Within mBEEF, ordered Mg₀.₅Hg₀.₂₅Zn₀.₂₅Te (P3m1) is found to have an electron effective mass of 0.09 mₑ.

Mo₇Ru (Im3̄m) (on the lattice of V7Ru) was studied in MACE-MPA-0 (machine-learned potential), where its longitudinal sound velocity vl (polycrystalline) equals 7.468 km/s, its transverse wave speed cT in a polycrystalline solid equals 3.183 km/s and its θD from the mean sound velocity equals 449.9 K.

Within r2SCAN, Pb₆CdS₇ (I4/mmm) (-0.5% biaxial strain in the (001) plane) is found to have a strain-induced change in total energy of 0.656 meV/atom and an average in-plane stress (tensile positive) of -0.717 GPa.

CuCo2CrO4 (C2/m) (+1.6% biaxial strain in the (001) plane) was studied in PBEsol, where its electronic density of states near the Fermi level (within about 0.2 eV) equals 0.258 states/eV per atom, its DOS spin polarization near EF equals 10.04 %, its maximum spin magnetic moment on a single atom equals 3.331 μ_B, its strain-induced change in total energy equals 5.447 meV/atom and its average in-plane stress (tensile positive) equals 5.561 GPa.

PbCd₄Se₅ (I4/mmm) was studied in HSE06 (remark: doubtful: it includes the strain energy of another functional's geometry), where its ΔEf equals -0.58 eV atom⁻¹.

CO₂ (P4₂/mnm) was studied in r2SCAN (remark: doubtful: it includes the strain energy of another functional's geometry), where its ΔEf equals -1.39 eV atom⁻¹.

Within HSE06, CsBe₄As₃ (P4/mmm) (+1.5% uniaxial strain along [001]) is found to have an electron effective mass of 0.35 mₑ.

Within PBEsol, InAlO₃ (R3c) is found to have a θD from the mean sound velocity of 618.2 K.